Task: estimate the LAK on r2SCAN geometries result for a Zn atom (bonded to 3 O; to 4 O without the defect; 2.53 Å from the defect) at an O vacancy (charge 0; the missing O was bonded to 1 In, 1 Ga and 2 Zn; nearest metals Ga at 1.5 Å, In at 1.9 Å, Zn at 2.2 Å, Zn at 2.5 Å and In at 3.5 Å) in amorphous InGaZnO4 (cooled at 270 K/ps) (remark: such values missed their lab check; a learned potential made the glass).
Answer: zinc-67 quadrupolar coupling C_Q 51.0 MHz